First-principles data

Task: estimate the WC result for the (110) surface plane of L21 VCo2Al (4.0 Å thick film).
Answer: net spin moment 0.00 Bohr magnetons per atom

Task: estimate the PBE result for neutral interstitial fluorine in Rb2IrF6 [P-3m1, #164] (27 atoms per supercell).
Answer: total magnetic moment per cell 2 μ_B and largest local magnetic moment (spin contribution) 0.493 μ_B

Q: What does PBE give for the (0001) surface of Mn3Sn [P63/mmc] (4.2 Å film) (remark: doubtful: it includes the strain energy of another functional's geometry)?
A: The specific surface energy is 1.55 J m⁻².

Task: estimate the BLYP result for a neutral Pd-on-W antisite in WPtPd [Imm2] (under -1.2% of biaxial strain in the (001) plane (on the ordered crystal's own axes), 27-atom cell).
Answer: DOS within ~0.4 eV of E_F 0.628 states/eV per atom

Q: What does PBE+D4 give for In8AlGa3P12 [P1] (remark: doubtful: it includes the strain energy of another functional's geometry)?
A: The formation energy referenced to the Cm phases of In2GaP3 and In2AlP3 is 0.250 meV/atom.

Q: What does RPBE give for the (10-10) surface of HfTiN2 [P-3m1] (10.5 Å film)?
A: The DOS within ~0.2 eV of E_F is 0.419 states/eV per atom.

Task: estimate the r²SCAN result for HfZr3Nb2N6 [P-6m2, #187].
Answer: DOS within ~0.4 eV of E_F 0.342 states/eV per atom

Task: estimate the r2SCAN+D3(BJ) result for In2Ga3PAs4 [R3m, #160] (remark: doubtful: it includes the strain energy of another functional's geometry).
Answer: formation energy -0.39 eV per atom